* Sn3Pb3S4Se2 [P3m1], neutral antisite Pb on the Se sublattice (Pb_Se) (next to 6 Sn), 36-atom simulation cell: N12 (remark: doubtful) net μ_spin per cell 0.436 Bohr magnetons, largest single-site spin moment (m_max) 0.043 Bohr magnetons
* Cs2AgAuTe2 [P-6m2], (11-20) surface, 7.1 Å film: DFT-PBEsol surface energy γ 0.2 J/m2
* SrBaCl4 (11-20) surface [R-3m], 5.0-Å-thick slab: DFT-HSE06 surface energy γ 0.2 J/m2
* InYSe3 [R3m], two-dimensional (2D) nanosheet, 3-layer-thick film: r2SCAN+D3(BJ) average distance from each atom to its closest neighbor 2.641 angstrom, thickness d from the bottommost to the topmost atom 26.31 angstrom, mean interlayer d-spacing 9.781 angstrom